rhombohedral BTO, Co substitutional on Ba (Co_Ba), defect formation energy minimized over growth conditions; r2SCAN with HSE06 band edges; formation energy with Fermi level at valence band top (charge +3): -1.07 eV; formation energy with Fermi level at valence band top (charge +2): -1.49 eV; formation energy with Fermi level at valence band top (charge +1): 0.07 eV; formation energy with Fermi level at valence band top (charge 0): 1.75 eV
Cr4BiRbO14 [P21/c, #14], Pb substitutional on Bi (Pb_Bi), host decomposition products as atomic reservoirs; r2SCAN with HSE06 band edges; formation energy with Fermi level at valence band top (charge +1): -0.24 eV
rock-salt quicklime, interstitial Ca (Ca_i), defect formation energy minimized over growth conditions; r2SCAN with HSE06 band edges (remark: further charges may be stable); formation energy with Fermi level at valence band top (charge +2): -1.42 eV
LiGeBO4 [I-4], Sb on Ge's site, in the growth that favours it most; r2SCAN with HSE06 band edges (remark: further charges may be stable); formation energy with Fermi level at valence band top (charge +1): -1.72 eV; formation energy with Fermi level at valence band top (charge 0): 2.26 eV; formation energy with Fermi level at valence band top (charge -1): 6.21 eV
Nb9O21(PO4) [I-4], F on O's site, site 8g at 0.18 0.78 0.02, in the growth that favours it most; r2SCAN with HSE06 band edges (remark: further charges may be stable; By its imaginary polar vibration the perfect crystal would distort at 0 K, and these numbers are for the undistorted form); formation energy with Fermi level at valence band top (charge +1): -3.48 eV; formation energy with Fermi level at valence band top (charge 0): 0.20 eV
MgMoN2 [P63/mmc], Re on Mo's site, in the growth that favours it most; r2SCAN with HSE06 band edges; formation energy with Fermi level at valence band top (charge +1): -0.07 eV; formation energy with Fermi level at valence band top (charge 0): 1.12 eV
WO3 [Pbcn], Sb on W's site, in the growth that favours it most; r2SCAN with HSE06 band edges; formation energy with Fermi level at valence band top (charge 0): 2.20 eV; formation energy with Fermi level at valence band top (charge -1): 3.03 eV
yttrium orthovanadate [I41/amd, #141], vanadium-on-Y antisite defect, defect formation energy minimized over growth conditions; r2SCAN with HSE06 band edges; formation energy with Fermi level at valence band top (charge +2): -2.24 eV; formation energy with Fermi level at valence band top (charge +1): -0.68 eV; formation energy with Fermi level at valence band top (charge 0): 1.49 eV; formation energy with Fermi level at valence band top (charge -1): 5.29 eV
Li4WO5 [P-1], Ta on W's site, in the growth that favours it most; r2SCAN with HSE06 band edges; formation energy with Fermi level at valence band top (charge 0): 1.21 eV; formation energy with Fermi level at valence band top (charge -1): 2.71 eV
Ti3O3N2 [Cmcm], C on O's site, site 4c at 0 0.75 0.25, in equilibrium with the phases into which the crystal would decompose; r2SCAN with HSE06 band edges (remark: further charges may be stable); formation energy with Fermi level at valence band top (charge +4): -3.19 eV
tribarium silicate [I4/mcm, #140], La substitutional on Ba (La_Ba), 8h site at (0.18, 0.68, 0), under the most favorable growth conditions for the defect; r2SCAN with HSE06 band edges (remark: further charges may be stable); formation energy with Fermi level at valence band top (charge +1): -2.75 eV
Sr3TeS2 [Immm, #71], interstitial Te (Te_i), defect formation energy minimized over growth conditions; r2SCAN+rVV10 with HSE06 band edges; formation energy with Fermi level at valence band top (charge 0): 2.24 eV; formation energy with Fermi level at valence band top (charge -2): 6.51 eV
Ba2CaTeO6 [Fm-3m], Ca on Ba's site, in the growth that favours it most; r2SCAN with HSE06 band edges; formation energy with Fermi level at valence band top (charge +1): 0.31 eV; formation energy with Fermi level at valence band top (charge 0): 0.96 eV
Ti3Ba4O10 [Fmm2, #42], Al substitutional on Ti (Al_Ti), Wyckoff position 8c at (0, 0.14, 0.49), growth conditions giving the defect its lowest formation energy; r2SCAN with HSE06 band edges; formation energy with Fermi level at valence band top (charge 0): 1.52 eV
ordered In0.75Al0.25Sb [P-43m, #215], interstitial In (In_i), defect formation energy minimized over growth conditions; r2SCAN+rVV10 with HSE06 band edges (remark: further charges may be stable); formation energy with Fermi level at valence band top (charge +3): 1.45 eV
silver selenite [P21/c, #14], Cl substitutional on O (Cl_O), Wyckoff 4e, x = 0.27, y = 0.53, z = 0.31, equilibrated with the competing phases the compound would decompose into; r2SCAN with HSE06 band edges; formation energy with Fermi level at valence band top (charge +1): -0.33 eV